The point defect Co(Rh) in rhombohedral Y₂Ir₃Rh in R3̄m (sublattice concentration 1/4) was studied in MACE-MPA-0 (machine-learned potential), where its substitution energy equals 0.6 eV.

Mo substituting for Cr in V4CrMn3 in P4/mmm (1 in 4) was studied in r²SCAN, where its substitution energy equals 0.1 eV.

The point defect Ir(Hf) in CdI2-type HfTe₂ (sublattice concentration 1/9) was studied in r²SCAN+rVV10, where its substitution energy equals 2.8 eV.

Within r²SCAN, the point defect Ti(Nb) in trigonal Hf₂NbC₃ in P3̄m1 (sublattice concentration 1/4) is found to have a substitution energy of -0.6 eV.

Within r²SCAN+SOC, Zr substituting for Ti (next to 4 Co, 6 Ti and 4 W) in Ti4WCo3 in P4/mmm (1 in 16) (remark: doubtful: it includes the strain energy of another functional's geometry) is found to have a substitution energy of 0.7 eV.

The point defect N(O) (site 2 of 3) in kagome-staircase Ni₃V₂O₈ (sublattice concentration 1/16) was studied in r²SCAN+rVV10, where its substitution energy equals 4.3 eV.

Within r²SCAN, the point defect Ra(Rb) (8-fold site) in tetragonal Rb₂HgGeSe₄ in I4̄ (sublattice concentration 1/8) is found to have a substitution energy of -1.0 eV.

Within SevenNet-0 (machine-learned potential), the point defect As(Si) (6-fold site) in trigonal Zr₂Ni₁₂Si₇ in P3̄ (sublattice concentration 1/14) is found to have a substitution energy of 0.6 eV.

Within PBEsol, the point defect Pb(In) in trigonal InGaAsSb in P3m1 (sublattice concentration 1/9) (remark: doubtful) is found to have a substitution energy of 1.0 eV.

Within r²SCAN, the point defect Hf(Ti) in trigonal TiSi₂C₃ in P3m1 (sublattice concentration 1/9) is found to have a substitution energy of 0.5 eV.

The point defect Ni(Pd) (4-fold site) in tetragonal Pd₃Te₄ in I4₁/amd (sublattice concentration 1/12) was studied in PET-OMat-S (machine-learned potential), where its substitution energy equals 0.5 eV.

The point defect Na(K) in monoclinic KCNSe in P2₁/c (sublattice concentration 1/8) was studied in PBEsol+D3(BJ) (remark: doubtful: it includes the strain energy of another functional's geometry), where its substitution energy equals 0.4 eV.

Within MACE-MPA-0 (machine-learned potential), the point defect Mn(Fe) (next to 3 Fe and 5 Si) in cubic Fe₁₁Si₅ in Pm3̄m (sublattice concentration 1/22) is found to have a substitution energy of 0.1 eV.

Within PET-OMat-S (machine-learned potential), the point defect Bi(As) in orthorhombic ScAsS₃ in Pnma (sublattice concentration 1/8) (remark: doubtful: it includes the strain energy of another functional's geometry) is found to have a substitution energy of -0.7 eV.

The point defect Ni(Pt) (next to 5 Ag and 3 Pt) in orthorhombic Sr₂Pt₅Ag₅ in Pmmm (sublattice concentration 1/10) was studied in SevenNet-l3i5 (machine-learned potential), where its substitution energy equals 0.8 eV.

The point defect Hg(Ga) in tetragonal GaAl₂P₂Sb in I4̄m2 (sublattice concentration 1/5) was studied in r²SCAN+D3(BJ), where its substitution energy equals 1.6 eV.

Bi substituting for Sb in BaAgSbSe3 in P21/m (1 in 4) was studied in r²SCAN, where its substitution energy equals -0.5 eV.

Within PBEsol, Te substituting for S (site 1 of 4) in In3GaS4 in P2/m (1 in 16) (remark: doubtful: it relaxed to a cell whose proportions differ from the given one's by over 8%) is found to have a substitution energy of 0.9 eV.

Within r²SCAN+rVV10, the point defect Au(Ni) in orthorhombic Mg₂NiO₄ in Imma (sublattice concentration 1/8) is found to have a substitution energy of 2.8 eV.

The point defect Li(Au) in orthorhombic Ba₅Au₂Ga in Fmmm (sublattice concentration 1/8) was studied in HSE06 (remark: doubtful: it includes the strain energy of another functional's geometry), where its substitution energy equals 1.6 eV.

Within r²SCAN, the point defect Rh(Si) (site 1 of 2) in orthorhombic B₃Si in Imma (sublattice concentration 1/8) is found to have a substitution energy of 1.2 eV.

The point defect Sc(Ti) in tetragonal TiV₅W₂ in I4/mmm (sublattice concentration 1/4) was studied in TM (remark: doubtful: it includes the strain energy of another functional's geometry), where its substitution energy equals 1.1 eV.

The point defect Fe(Pt) in trigonal Zr₃Pt₂AuAl₃ in P31m (sublattice concentration 1/6) was studied in r²SCAN, where its substitution energy equals 2.7 eV.

Within r²SCAN, the point defect Cd(Sn) (site 1 of 2) in orthorhombic Mn₂FeSn₃ in Cmmm (sublattice concentration 1/18) is found to have a substitution energy of 0.6 eV.

Within HSE06, Zn substituting for Cd in AgCd2AlO4 in I-42m (1 in 8) is found to have a substitution energy of -0.9 eV.

Hf substituting for Ta (site 2 of 4) in Ta4Nb4AsP7 in Cm (1 in 8) was studied in PET-OMat-S (machine-learned potential), where its substitution energy equals -0.5 eV.

The point defect W(Cr) in tetragonal Hf₂CrSi₂ in P4/mbm (sublattice concentration 1/6) was studied in r²SCAN+rVV10 (remark: doubtful: it includes the strain energy of another functional's geometry), where its substitution energy equals -0.5 eV.

V substituting for Pt (next to 5 S and 1 Se) in Pt4S3Se3Te2 in P1 (1 in 8) was studied in PBEsol (remark: doubtful: it includes the strain energy of another functional's geometry), where its substitution energy equals -0.7 eV.

Within r²SCAN+SOC, the point defect Ge(As) (3-fold site) in hexagonal MoNiAs in P6̄2m (sublattice concentration 1/9) (remark: doubtful: it includes the strain energy of another functional's geometry) is found to have a substitution energy of -0.1 eV.

The point defect Te(W) in 2H-WS₂ in P6₃/mmc (sublattice concentration 1/8) was studied in SCAN+rVV10 (remark: doubtful: it includes the strain energy of another functional's geometry), where its substitution energy equals 6.2 eV.

Within PBEsol, Cd substituting for Bi in USbBi in P4/nmm (1 in 8) is found to have a substitution energy of 0.3 eV.

Within rVV10, In substituting for Hf in HfZr2SnSe8 in P-3m1 (1 in 4) is found to have a substitution energy of 3.4 eV.